Computed values

| formula | symmetry | system | method | remark | result |
|---|---|---|---|---|---|
| Ti | P63/mmc | randomly placed interstitial C atoms, 3.1 per 100 lattice sites, atoms at rest, averaged over directions | r2SCAN + Kubo-Greenwood on PBEsol geometries | not checked against measurements; the extrapolation to zero broadening is over 20% unsure | residual resistivity 43.4 μΩ cm; residual resistivity per defect concentration 14 μΩ cm per % of sites |
| AlCo | Pm-3m | random distribution of Co on the Al sublattice, 11.8 defects per 100 total sites or 24% of Al sites, initial moments parallel, no phonons, isotropic average, spin-up and spin-down conductivities summed | PBEsol + Kubo-Greenwood | not checked against measurements; spin mixing could raise it severalfold; functionals differ widely on it | residual resistivity 80.6 μΩ cm; residual resistivity per defect concentration 6.8 μΩ cm per % of sites |
| Al3Zr | I4/mmm | randomly located oxygen interstitial defects (O_i), D023 phase, concentration of 12.0 per 100 lattice sites, no thermal vibrations, isotropic average | PBEsol + Kubo-Greenwood | not checked against measurements | residual resistivity 195 μΩ cm; residual resistivity per defect concentration 16 μΩ cm per % of sites |
| Mo2N | I4_1/amd | random distribution of Si on the Mo sublattice, 5% of Mo sites, equivalent to 3.1 per 100 total lattice sites, no thermal vibrations, isotropic average | PBEsol + Kubo-Greenwood | not checked against measurements; the perfect host distorts too; even the perfect host changes shape in PBEsol, so it may not keep this structure | residual resistivity 78.0 μΩ cm; residual resistivity per defect concentration 25 μΩ cm per % of sites |
| Si2Ti | Fddd | random distribution of titanium vacancies, 19% of Ti sites, equivalent to 6.2 per 100 total lattice sites, no thermal vibrations, isotropic average | PBEsol + Kubo-Greenwood | not checked against measurements | residual resistivity 115 μΩ cm; residual resistivity per defect concentration 19 μΩ cm per % of sites |
| RuSi | Pm-3m | randomly placed Si atoms on Ru sites, 6.1 per 100 lattice sites, or 12% of the Ru sites, atoms at rest, averaged over directions | LDA + Kubo-Greenwood on PBEsol geometries | not checked against measurements; many defects may have changed form on relaxing; not fully relaxed | residual resistivity 85.8 μΩ cm; residual resistivity per defect concentration 14 μΩ cm per % of sites |
| Co | P63/mmc | randomly placed interstitial H atoms, 12.0 per 100 lattice sites, begun with parallel moments, atoms at rest, averaged over directions, two spin channels in parallel | r2SCAN + Kubo-Greenwood on PBEsol geometries | not checked against measurements; the extrapolation to zero broadening is over 20% unsure; spin mixing could raise it; functionals differ widely on it; this functional tends to overestimate metals' moments | residual resistivity 14.5 μΩ cm; residual resistivity per defect concentration 1.2 μΩ cm per % of sites |
| NiAl | Pm-3m | randomly placed Ni atoms on Al sites, 11.8 per 100 lattice sites, or 24% of the Al sites, atoms at rest, averaged over directions | r2SCAN + Kubo-Greenwood on PBEsol geometries | not checked against measurements; a cell changed shape, which a film might not allow | residual resistivity 36.3 μΩ cm; residual resistivity per defect concentration 3.1 μΩ cm per % of sites |
| Al3Li | Pm-3m | random distribution of lithium vacancies, 23% of Li sites, equivalent to 5.8 per 100 total lattice sites, no thermal vibrations, isotropic average | PBEsol + Kubo-Greenwood | not checked against measurements; the extrapolation to zero broadening is over 20% unsure | residual resistivity 1.4 μΩ cm; residual resistivity per defect concentration 0.24 μΩ cm per % of sites |
| RuAl | Pm-3m | randomly placed interstitial C atoms, 6.1 per 100 lattice sites, atoms at rest, averaged over directions | r2SCAN + Kubo-Greenwood on PBEsol geometries | not checked against measurements | residual resistivity 29.4 μΩ cm; residual resistivity per defect concentration 4.8 μΩ cm per % of sites |
| Si2W | I4/mmm | randomly located nitrogen interstitial defects (N_i), c = 3.2/100 per lattice site, no phonons, direction-averaged | LDA + Kubo-Greenwood on PBEsol geometries | not checked against measurements; over 15% unsure, as the sampled cells differ; the extrapolation to zero broadening is over 20% unsure; the cells have too few levels near the Fermi level for a sure extrapolation; the host has few or slow carriers, so it may be off severalfold | residual resistivity 227 μΩ cm; residual resistivity per defect concentration 72 μΩ cm per % of sites |
| NbSi2 | P6_222 | random distribution of niobium vacancies, 17% of Nb sites, equivalent to 5.8 per 100 total lattice sites, no thermal vibrations, isotropic average | PBEsol + Kubo-Greenwood | not checked against measurements | residual resistivity 204 μΩ cm; residual resistivity per defect concentration 35 μΩ cm per % of sites |
| a-Ru35Al65 | - | prepared by melt quenching, static atoms | PBEsol + Kubo-Greenwood | the same calculation in r2SCAN missed its lab check on glasses; the true value may be far higher, owing to localization; one sample is partly crystalline; a learned potential made the glass | residual resistivity 324 μΩ cm |
| RhSi | P2_13 | random distribution of silicon vacancies, 12% of Si sites, equivalent to 6.2 per 100 total lattice sites, no thermal vibrations, isotropic average | r2SCAN + Kubo-Greenwood on PBEsol geometries | not checked against measurements; unreliable and perhaps mostly an artifact, as the method gives even the perfect crystal a sizable resistivity; the host has few or slow carriers, so it may be off severalfold | residual resistivity 149 μΩ cm; residual resistivity per defect concentration 24 μΩ cm per % of sites |
| AlTi | P4/mmm | anti-site disordering, chemical long-range order 0.75 on a scale from 0 for random to 1 for ordered, stationary atoms, mean over directions | PBEsol + Kubo-Greenwood | not checked against measurements | residual resistivity 129 μΩ cm |
| AlRh | Pm-3m | randomly located nitrogen interstitial defects (N_i), c = 2.8/100 per lattice site, no phonons, direction-averaged | r2SCAN + Kubo-Greenwood on PBEsol geometries | not checked against measurements | residual resistivity 83.6 μΩ cm; residual resistivity per defect concentration 30 μΩ cm per % of sites |
| CoSi2 | Fm-3m | randomly placed interstitial H atoms, 5.8 per 100 lattice sites, atoms at rest, averaged over directions | LDA + Kubo-Greenwood on PBEsol geometries | not checked against measurements; the extrapolation to zero broadening is over 20% unsure | residual resistivity 7.4 μΩ cm; residual resistivity per defect concentration 1.3 μΩ cm per % of sites |
| Ni2Al3 | P-3m1 | randomly placed interstitial O atoms, 6.0 per 100 lattice sites, begun on the site that a DFT search chose, atoms at rest, averaged over directions | LDA + Kubo-Greenwood on PBEsol geometries | not checked against measurements; the interstitials may not be on their most stable site; another site could change it twofold or more; many interstitials left their starting site; not fully relaxed | residual resistivity 89.6 μΩ cm; residual resistivity per defect concentration 15 μΩ cm per % of sites |
| a-Al3Ir | - | prepared by melt quenching, static atoms | PBEsol + Kubo-Greenwood | the same calculation in r2SCAN missed its lab check on glasses; a learned potential made the glass | residual resistivity 212 μΩ cm |
| WC | P-6m2 | randomly placed S atoms on C sites, 2.9 per 100 lattice sites, or 6% of the C sites, atoms at rest, averaged over directions | r2SCAN + Kubo-Greenwood on PBEsol geometries | not checked against measurements; over 15% unsure, as the sampled cells differ; the extrapolation to zero broadening is over 20% unsure; the cells have too few levels near the Fermi level for a sure extrapolation | residual resistivity 32.1 μΩ cm; residual resistivity per defect concentration 11 μΩ cm per % of sites |
| AlLi | Fd-3m | random distribution of aluminum vacancies, 12% of Al sites, equivalent to 6.2 per 100 total lattice sites, no thermal vibrations, isotropic average | LDA + Kubo-Greenwood on PBEsol geometries | not checked against measurements; many defects may have changed form on relaxing | residual resistivity 115 μΩ cm; residual resistivity per defect concentration 18 μΩ cm per % of sites |
| Al2Cu | I4/mcm | random distribution of copper vacancies, 19% of Cu sites, equivalent to 6.2 per 100 total lattice sites, no thermal vibrations, isotropic average | LDA + Kubo-Greenwood on PBEsol geometries | not checked against measurements | residual resistivity 10.1 μΩ cm; residual resistivity per defect concentration 1.6 μΩ cm per % of sites |
| NiSi | Pnma | anti-site disordering, chemical long-range order 0.50 on a scale from 0 for random to 1 for ordered, stationary atoms, mean over directions | LDA + Kubo-Greenwood on PBEsol geometries | not checked against measurements; the lattice partly rebuilt itself on relaxing; a cell changed shape, which a film might not allow | residual resistivity 150 μΩ cm |
| AlSc | Pm-3m | random distribution of Sc on the Al sublattice, 12% of Al sites, equivalent to 6.1 per 100 total lattice sites, no thermal vibrations, isotropic average | LDA + Kubo-Greenwood on PBEsol geometries | not checked against measurements; run without spin, though such a defect may be magnetic | residual resistivity 143 μΩ cm; residual resistivity per defect concentration 23 μΩ cm per % of sites |
| Al3Hf | I4/mmm | randomly placed Al atoms on Hf sites, D022 structure, 6.2 per 100 lattice sites, or 25% of the Hf sites, atoms at rest, averaged over directions | LDA + Kubo-Greenwood on PBEsol geometries | not checked against measurements | residual resistivity 99.6 μΩ cm; residual resistivity per defect concentration 16 μΩ cm per % of sites |
| Al | Fm-3m | randomly located hydrogen interstitial defects (H_i), c = 2.9/100 per lattice site, no phonons, direction-averaged | PBEsol + Kubo-Greenwood | not checked against measurements | residual resistivity 2.3 μΩ cm; residual resistivity per defect concentration 0.80 μΩ cm per % of sites |
| a-V3Si | - | prepared by melt quenching, static atoms | PBEsol + Kubo-Greenwood | the same calculation in r2SCAN missed its lab check on glasses; a learned potential made the glass | residual resistivity 156 μΩ cm |
| NTa | Fm-3m | random distribution of Al on the Ta sublattice, 6% of Ta sites, equivalent to 2.9 per 100 total lattice sites, no thermal vibrations, isotropic average | PBEsol + Kubo-Greenwood | not checked against measurements; unreliable and perhaps mostly an artifact, as the method gives even the perfect crystal a sizable resistivity; the perfect host distorts too; part may come from the host's own distortion | residual resistivity 41.4 μΩ cm; residual resistivity per defect concentration 14 μΩ cm per % of sites |
| Mo3Si | Pm-3n | anti-site disordering, chemical long-range order 0.89 on a scale from 0 for random to 1 for ordered, stationary atoms, mean over directions | PBEsol + Kubo-Greenwood | not checked against measurements | residual resistivity 68.7 μΩ cm |
| NTa2 | P-3m1 | random distribution of nitrogen vacancies, 36% of N sites, equivalent to 12.1 per 100 total lattice sites, no thermal vibrations, isotropic average | PBEsol + Kubo-Greenwood | not checked against measurements; a cell changed shape, which a film might not allow | residual resistivity 132 μΩ cm; residual resistivity per defect concentration 11 μΩ cm per % of sites |
| Mo | Im-3m | randomly placed Si atoms on Mo sites, 6.0 per 100 lattice sites, atoms at rest, averaged over directions | r2SCAN + Kubo-Greenwood on PBEsol geometries | not checked against measurements | residual resistivity 42.7 μΩ cm; residual resistivity per defect concentration 7.1 μΩ cm per % of sites |
| a-Ru60W15N25 | - | prepared by melt quenching, static atoms | r2SCAN + Kubo-Greenwood on PBEsol geometries | this method missed its lab check on glasses; a learned potential made the glass | residual resistivity 142 μΩ cm |